DFT results

the gas-phase dissociative electron attachment e⁻ + ZrCp(OH)2 → Zr(OH)2⁻ + Cp was studied in B2GP-PLYP-D3(BJ)//ωB97X-D3(BJ) (remark: not checked against measurements), where its thermodynamic energy threshold E_thr at 0 K equals 4.16 eV.